r²SCAN gives NiRh4Zn (C2/m) a Ni 3d partial density of states at the Fermi level per eV per Ni atom of 1.00, a Rh 4d partial density of states at the Fermi level per eV per Rh atom of 1.58 and a Zn 3d partial density of states at the Fermi level per eV per Zn atom of 0.029.
r²SCAN predicts that MoNiIr (No. 44) has a shortest Mo–Ir distance of 2.63 Å and a shortest Ni–Ir distance of 2.65 Å.
r²SCAN predicts that ScZrTaO6 (No. 102) has an average volume of scandium atoms by Bader partitioning of 8.4 Å³, an average volume of zirconium atoms by Bader partitioning of 10.1 Å³, an average volume of tantalum atoms by Bader partitioning of 9.0 Å³ and an average volume of oxygen atoms by Bader partitioning of 13.7 Å³.
r²SCAN predicts that CaZnTeO5 (No. 15) has a ρ_calc of 5.02 g/cm³.
r²SCAN predicts that La10Si17 (No. 44) has a stiffness coefficient c11 of 138 GPa, a stiffness coefficient c12 of 57.1 GPa, a stiffness coefficient c13 of 58.0 GPa, a stiffness coefficient c22 of 133 GPa, a stiffness coefficient c23 of 31.9 GPa and a stiffness coefficient c33 of 137 GPa.
r²SCAN+U predicts that Ba3CoMn2O9 (No. 12) has a stiffness coefficient c11 of 221 GPa, a stiffness coefficient c12 of 74.6 GPa, a stiffness coefficient c13 of 52.6 GPa, a stiffness coefficient c22 of 220 GPa, a stiffness coefficient c23 of 53.4 GPa and a stiffness coefficient c33 of 282 GPa.
r²SCAN+rVV10 shifted to the HSE06 gap gives Rb4AuHCl2 (No. 10) a direct absorption edge (α = 1 μm⁻¹) of 3.63 eV, a theoretical absorption onset energy minus bandgap of 0.15 eV, a direct absorption edge (α = 10 μm⁻¹) of 4.18 eV, a 589 nm absorption coefficient due to k-conserving transitions of 0.00 per μm and a theoretical maximum power conversion efficiency of a 0.5 μm thick solar cell from direct absorption of 0.8 %.
r²SCAN gives CsCl-type RhZn an average volume of rhodium atoms by Bader partitioning of 16.2 Å³ and an average volume of zinc atoms by Bader partitioning of 10.4 Å³.
r²SCAN gives Eu3Ga8 (No. 71) an electronic density of states at the Fermi level N(E_F) of 0.59 per eV per atom.
r²SCAN+U shifted to the HSE06 gap gives Ba3SrMo2O9 (No. 164) a theoretical absorption onset energy minus bandgap of 0.39 eV, a direct absorption edge (α = 10 μm⁻¹) of 1.49 eV, a 589 nm absorption coefficient due to k-conserving transitions of 2.1 per μm and a theoretical maximum power conversion efficiency of a 0.5 μm thick solar cell from direct absorption of 18.6 %.
r²SCAN predicts that Pr3Ag4Sn4 (No. 71) has a D(E_F) with spin-orbit interaction of 0.20 per eV per atom.
r²SCAN gives SrRu2O8 (No. 148) a Ru magnetic moment of 0.40 Bohr magnetons.